DFT results

When Ca on Ga's site with added H near the interface of Si3N4 on the polar faces of GaN (3.0 Å from the Si3N4/Ga-face GaN(0001) interface (interface 1), on the GaN side) is calculated with r²SCAN (remark: one site in one model; its depth differs with its charge; not checked against measurements), the energy gained by binding H, relative to interstitial H 4.9 Å into GaN, for EF at the GaN valence-band edge is 1.63 eV, the hydrogen binding energy (> 0 if bound) relative to the interstitial 4.9 Å within GaN, EF at mid-gap of GaN is 1.63 eV and the H trapping energy relative to the H interstitial 4.9 Å into GaN (positive = bound), EF = EC of GaN is 1.63 eV.